compound & symmetry & case & functional & remark & result \\
\hline
Ti₄₈Si₁₂N₄₀ (amorphous) & - & melt-and-quench method & GGA-PBEsol & a learned potential made the glass & separation of the closest pair of Si atoms 2.30 Å; smallest distance between silicon and nitrogen atoms 1.72 Å; smallest distance between silicon and titanium atoms 2.42 Å; separation of the closest pair of N atoms 2.43 Å; smallest distance between nitrogen and titanium atoms 1.87 Å; separation of the closest pair of Ti atoms 2.52 Å \\
the gas-phase protolysis RhCl3 + H2O2 → Rh(OOH)Cl2 + HCl & - & - & ωB97X-D3(BJ) & - & bond distance d(H–O) (reactant 2, reacting bond) 0.97 Å; MBO(H–O) for the reacting bond in the second reactant 0.98 \\
amorphous indium zinc oxide with an atomic In:Zn ratio of 2:1 & - & In atom (bonded to 6 O; 3.94 Å from the defect) at an O vacancy holding one H (charge -1; as H on metal; the missing O was bonded to 3 In and 1 Zn; nearest metals In at 1.8 Å, In at 2.3 Å, Zn at 2.7 Å, In at 3.7 Å and In at 3.8 Å) & r²SCAN & not checked against measurements; a learned potential made the glass; it may ionize in a larger cell; metals trap two of the electrons, and in HSE06 such forms are almost never as stable as charge +1; without the cell's charged background, about 0.2 eV higher per unit of positive charge; with the core hole its sign may differ & initial-state In 1s core-level binding energy shift relative to the In average in the defect-free film -0.64 eV; initial-state ΔBE(In 1s) vs. the same atom without the defect -0.47 eV \\
the reaction CH3CH2I* → C2H5* + I* on Mo(110) precovered with 1.8 CH2CHCHCH2 per nm² & - & 1.12 nm² cell & rev-vdW-DF2 & not checked against measurements; the layer has a lower arrangement that the search missed & ΔrE for separately adsorbed species -2.10 eV \\
cobalt disilicide & Fm3̄m & C atoms randomly occupying interstitial sites, c = 5.8/100 per lattice site, initialized at the position found in a DFT site search & r²SCAN on PBEsol geometries & the interstitials may not be on their most stable site & g(EF), electronic density of states per atom at the Fermi level 0.26 states/(eV atom) \\
quartz (silicon(IV) oxide) & P3₂21 & pair made of a S dopant on an O site and an Al dopant on a Si site, charge +2, C1 symmetry, atom: the defect's Al, with 4 O and 1 Si as neighbours & PBEsol at r²SCAN's lattice & - & Einstein frequency along the stiffest axis (all other atoms fixed) 633 cm^-1 \\
substitutional F on the O site in amorphous In-Zn-O (In:Zn = 1:1) & - & - & r²SCAN & a learned potential made the glass; not checked against measurements; a lower hop is often missed; one hop doesn't show how mobile it is; the sites that gave a value needn't be typical & standard deviation over sites of the lowest single-hop barrier for F migration, charge +1 0.67 eV \\
non-crystalline InGaZnO₄ & - & reaction Ga-O + HCl → Ga-Cl + H-O of one molecule with one Ga-O bond, representative Ga–O bond of 1.92 Å, attacked Ga 5-coordinated by O, leaving O bonded to 1 Ga, 2 Zn and 1 In at 102°, 105° and 109° to the bond & r²SCAN+rVV10 & this method missed its lab check on reaction energies; a learned potential made the glass; other bonds change too; the search is unsure in glasses with a metal; the molecule falls apart with no barrier; the attacked bond doesn't fully break; includes a lasting rearrangement of the glass & ΔrG at 25 °C and gas partial pressures of 1 bar each 1.58 eV; ΔrG at 400 °C and gas partial pressures of 1 bar each 2.19 eV; ΔrG at 900 °C and gas partial pressures of 1 bar each 2.99 eV \\
nickel monoaluminide & Pm3̄m & vacancy-assisted Re migration, Al-substitutional, in a pair with V_Al, rich limits at Δμi = 0 or zero vacancy formation energy, whichever is reached first, without other compounds & RPBE on r²SCAN geometries & the same calculation in r2SCAN missed its lab check; an upper bound; diffusion in real samples may be far faster & Q with thermal equilibrium vacancies (Ni-rich limit) 2.42 eV; Q with thermal equilibrium vacancies (Al-rich limit) 3.46 eV \\
hydroxyl-covered anatase TiO₂(001) with a terminal OH density of 4.7 × 10¹⁴ cm⁻² & - & S atom (in CH3O3S; bonded to 3 O and C) of the adsorbed product of the step OH* + MeSO3H → O3SMe* + H2O, θ = 0.78 nm⁻² & PBEsol ΔSCF on r²SCAN+rVV10 geometries & its lab check passed, but had no case like this; the real surface's full reconstruction is left out; the product may have lower forms & S 2p3/2 binding energy (referenced to the vacuum level of the adsorbate-free surface, calibrated to one measured line) 173.68 eV \\
Mg_Cu at the θ-CuAl₂(001)/TiN(001) CSL interface with Al termination of the θ-CuAl₂ & - & area per solute 0.72 nm², supercell with 1:4 surface cells, rotation angle 0°, in-plane strains in TiN of 0.3% and 0.3% & GGA-PBEsol & not checked against measurements; an idealized interface, with no sites tried inside the TiN & energy change on moving the solute from a substitutional site in bulk CuAl₂ to the most stable segregation site 0.13 eV \\
alpha-aluminum(III) oxide & R3̄c & pair made of a Mg dopant on an Al site and a Cl dopant on an O site, charge +1, spin 1/2, about C1 symmetry, nucleus: Mg with 4 O at 1.86 to 2.22 Å and 1 Cl at 2.32 Å, part of the defect, 2.62 Å from the atom with the most spin & HSE & this charge is never the stable one; the isotropic part lacks core polarization & smallest-magnitude principal value of the ²⁵Mg hyperfine tensor 0.74 MHz; intermediate-magnitude principal value of the ²⁵Mg hyperfine tensor 1.33 MHz; largest-magnitude principal value of the ²⁵Mg hyperfine tensor 1.34 MHz \\